DFT results

## Ru(CH3C(CH2)CH3)Cl(CO)3 adsorbed on Al/Ru-terminated RuAl(110)
RPBE//rev-vdW-DF2 results
remark: the same calculation in rev-vdW-DF2 missed its lab check; a ligand is bound by another atom than usual
formation energy (against Ru(s), CH4(g), H2O(g), HCl(g) and H2(g)): 7.37 eV

## OCCH2CO adsorbed on Ir(100)
RPBE//rev-vdW-DF2 results
remark: the same calculation in rev-vdW-DF2 missed its lab check
formation energy (against H2O(g), CH4(g) and H2(g)): 4.65 eV

## nitrogen on the oxygen site near the interface of a-SiO₂ on a-InGaZnO₄, 2.5 Å into the amorphous InGaZnO4 from interface 1, at a site bonded to 1 Ga + 1 In + 1 Zn, Fermi level at the VBM of amorphous InGaZnO4, against N2 molecules and O2 molecules
HSE06 results
remark: one site in one model; includes a wider rearrangement of the stack; not converged with the cell's size; not checked against measurements
formation energy (charge +2): 0.86 eV
formation energy (charge +1): 3.30 eV

## O vacancy in amorphous In-Ga-Sn-Zn oxide (In:Ga:Sn:Zn = 2:1:1:2), mean over 3 sites with 1 In + 1 Ga + 2 Zn around the O site, Fermi level at the conduction band minimum, against ½O2
HSE06 results
remark: a learned potential made the glass; not checked against measurements; some of its traps are shallow in r2SCAN, and may ionise in a larger cell
formation energy (charge 0): 4.01 eV

## O vacancy near the interface between amorphous HfO₂ and monolayer MoS₂, HfO₂ on top, 6.1 Å inside amorphous HfO₂ from interface 2, site coordinated by 3 Hf, Fermi level at the valence band maximum of single-layer MoS₂, relative to O₂ molecules
HISS results
remark: one site in one model; not converged with the cell's size; a lower structure may be missing; not checked against measurements
formation energy (charge +2): -0.55 eV

## CH2OH adsorbed on Mo(321) precovered with 6.3 Br per nm², 1.11 nm² cell
RPBE//rev-vdW-DF2 results
remark: the same calculation in rev-vdW-DF2 missed its lab check on clean surfaces; the layer rearranges into a higher form than its reference, and a lower one may exist
formation energy (against CH4(g), H2O(g) and H2(g)): 2.16 eV
change in adsorption energy from the clean surface (positive if weaker): 1.18 eV

## an As vacancy near the interface of HfO2 on Ga-terminated GaAs(001), 1.8 Å into the GaAs from interface 1, the upper cation-terminated (001) face of GaAs against HfO2, at a site bonded to 4 Ga, Fermi level at the VBM of GaAs, against grey As
HSE06 results
remark: one site in one model; not checked against measurements
formation energy (charge +3): 1.96 eV
formation energy (charge +2): 2.32 eV
formation energy (charge +1): 2.06 eV
formation energy (charge 0): 2.93 eV
formation energy (charge -1): 3.83 eV

## adsorbed NH₂ on Rh(211) with preadsorbed NH at 9.4 per nm², lateral cell area: 1.07 nm²
r2SCAN+rVV10//rev-vdW-DF2 results
remark: the same calculation in rev-vdW-DF2 missed its lab check on clean surfaces; the slab's lower magnetic state isn't used
formation energy (against NH3(g) and H2(g)): -0.26 eV
change in adsorption energy from the clean surface (positive if weaker): 0.82 eV

## zinc on the hafnium site near the interface of a-HfO₂ on a-InGa₃Zn₂O₈, 5.6 Å inside a-HfO₂ from interface #2, 7 oxygen neighbours, Fermi level at the amorphous InGa₃Zn₂O₈ VBM, relative to bulk hcp Zn and hcp Hf
HISS results
remark: one site in one model; includes a wider rearrangement of the stack; not converged with the cell's size; a hybrid's energy for a metal is a doubtful reference; not checked against measurements
formation energy (charge 0): 9.47 eV
formation energy (charge -1): 11.67 eV

## a P vacancy near the interface of Al2O3 on In-terminated InP(001), 7.9 Å into the InP from interface 2, the lower cation-terminated (001) face of InP against Al2O3, at a site bonded to 4 In, Fermi level at the VBM of InP, against black P
HSE06 results
remark: one site in one model; not checked against measurements
formation energy (charge +3): 1.27 eV
formation energy (charge +2): 1.76 eV
formation energy (charge +1): 1.92 eV
formation energy (charge 0): 3.06 eV
formation energy (charge -1): 3.98 eV

## atomic H adsorbed on Al/Ni-terminated NiAl(110) precovered with 2.4 dmap per nm², 1.64 nm² cell, dmap: 1-dimethylamino-2-propoxide
r2SCAN+rVV10//rev-vdW-DF2 results
remark: the same calculation in rev-vdW-DF2 missed its lab check on clean surfaces; the layer rearranges into a lower form than its reference
formation energy (against H2(g)): -0.47 eV

## interstitial O near the interface of Si2N2O on Si(001), 4.4 Å into the amorphous Si2N2O from interface 1, bonded to 2 Si at charge 0, bonded to 3 Si at charge -2, Fermi level at the VBM of Si, against O2 molecules
HISS results
remark: one site in one model; includes a wider rearrangement of the stack; not checked against measurements
formation energy (charge 0): -2.03 eV

## CCHCHC/Ni₂Al₃(101̄1) (Al-terminated)
r2SCAN+rVV10//rev-vdW-DF2 results
remark: the same calculation in rev-vdW-DF2 missed its lab check
formation energy (against CH4(g) and H2(g)): 4.98 eV

## C interstitial near the interface of SiO₂ on the (0001) and (000-1) faces of 4H-SiC, model 3, 0.6 Å into the amorphous SiO2 from interface 2, the C face, (000-1), of 4H-SiC against SiO2, bonded to 1 C + 1 O at charge +2, bonded to 1 C + 1 H + 2 Si at charge -2, Fermi level at the VBM of 4H-SiC, against graphite
HSE06 results
remark: one site in one model; includes a wider rearrangement of the stack; the defect moves or rebonds away from this site; not converged with the cell's size; not checked against measurements
formation energy (charge +1): 2.05 eV

## In vacancy near the interface of pseudomorphic In₀.₅Ga₀.₅As on InP(001), 0.8 Å into the InP from interface 1, at a site bonded to 2 As + 2 P, Fermi level at the VBM of In0.5Ga0.5As, against tetragonal In
HSE06 results
remark: one site in one model; a broken-symmetry spin state; a hybrid's energy for a metal is a doubtful reference; not checked against measurements
formation energy (charge -1): 4.29 eV

## interstitial H atom near the interface of a HfSiO₄ layer on Si(001), 0.1 Å into the Si from interface 1, the upper (001) face of Si against HfSiO4, bonded to 1 O at charge +1, bonded to 1 Si at charge -1, Fermi level at the VBM of Si, against H2 molecules
HISS results
remark: one site in one model; its rebonding leaves an atom further out short of a bond; not checked against measurements
formation energy (charge 0): 1.38 eV